First-principles data

TaWMoRu [F-43m], Au substituting for Ru, 1 in 8; optB88-vdW; D(E) averaged from about 0.4 eV below to about 0.4 eV above E$_F$: 0.766 states/eV per atom
barium manganese arsenide [I4/mmm, tetragonal]; r²SCAN+rVV10 (remark: doubtful: the average over energy may be far from the value at the Fermi level itself, and can even change the other way); D(E) averaged from about 0.4 eV below to about 0.4 eV above E$_F$: 0.082 states/eV per atom